## TiTa5C6 in C2/m
r²SCAN results
density of states at the Fermi level: 0.31 per eV per atom

## CaPdGa₅ in P4/mmm
r²SCAN results
density of states at the Fermi level: 0.30 per eV per atom

## Ti₃CuO in Cmcm
r²SCAN results
density of states at the Fermi level: 0.74 per eV per atom

## CrV3Se6 in P-1
r²SCAN results
density of states at the Fermi level: 0.24 per eV per atom

## LaPd₂AsP in P4/nmm
r²SCAN results
density of states at the Fermi level: 0.32 per eV per atom

## La₆CN₂F₃ in C2/m
r²SCAN results
density of states at the Fermi level: 0.36 per eV per atom

## Ag₆Au₅In in Immm
r²SCAN results
density of states at the Fermi level: 0.26 per eV per atom

## YPt₄Au₈ in I4/mmm
r²SCAN results
density of states at the Fermi level: 0.37 per eV per atom

## Ba₃Ag₄Au₄ in Immm
r²SCAN results
density of states at the Fermi level: 0.31 per eV per atom

## Ca2Au6Ge in P-3m1
r²SCAN results
density of states at the Fermi level: 0.32 per eV per atom

## Sc₂RhIrIn₄ in Amm2
r²SCAN results
density of states at the Fermi level: 0.48 per eV per atom

## Ag₄BiF₈ in R3̄m
r²SCAN results
density of states at the Fermi level: 0.44 per eV per atom

## LiSc2Ir in Fm-3m
r²SCAN results
density of states at the Fermi level: 0.59 per eV per atom

## W₅Mo₄Cr in P4/mmm
r²SCAN results
density of states at the Fermi level: 0.52 per eV per atom

## SrPd₄P₂ in P4₂/mnm
r²SCAN results
density of states at the Fermi level: 0.51 per eV per atom

## Ca₂Pd₄Sb₃As in P4̄m2
r²SCAN results
density of states at the Fermi level: 0.39 per eV per atom

## Ca₂RhCu₂ in Immm
r²SCAN results
density of states at the Fermi level: 0.43 per eV per atom

## Ti₄Nb₂In₃C₃ in C2/c
r²SCAN results
density of states at the Fermi level: 0.43 per eV per atom

## HfPt4Zn2In in P4/mmm
r²SCAN results
density of states at the Fermi level: 0.26 per eV per atom

## Hf₂Ni₂Be₁₅ in R3̄m
r²SCAN results
density of states at the Fermi level: 0.28 per eV per atom

## CaY₅As₆ in C2/m
r²SCAN+rVV10 results
density of states at the Fermi level: 0.22 per eV per atom

## Y₆Zn₅Al in Cmmm
r²SCAN results
density of states at the Fermi level: 0.86 per eV per atom

## Y₂NiPdC in P4/mmm
r²SCAN results
density of states at the Fermi level: 0.45 per eV per atom

## Ca₂Al in Pnma
r²SCAN results
density of states at the Fermi level: 0.74 per eV per atom

## TiNbMoMn in F4̄3m
r²SCAN results
density of states at the Fermi level: 1.06 per eV per atom

## Zr₄AlC₂P in P6̄m2
r²SCAN results
density of states at the Fermi level: 0.40 per eV per atom

## SrPt3Zn2 in P6/mmm
r²SCAN results
density of states at the Fermi level: 0.33 per eV per atom

## CaIn₂Ga₂ in I4/mmm
r²SCAN results
density of states at the Fermi level: 0.24 per eV per atom

## La6RuBi2 in P-62m
r²SCAN+rVV10 results
density of states at the Fermi level: 0.75 per eV per atom

## Ca₂Co₄Ge₃P in P4mm
r²SCAN results
density of states at the Fermi level: 0.40 per eV per atom

## Pd₃GeBi₂ in Cmc2₁
r²SCAN results
density of states at the Fermi level: 0.31 per eV per atom

## HfPdIn5 in P4/mmm
r²SCAN results
density of states at the Fermi level: 0.35 per eV per atom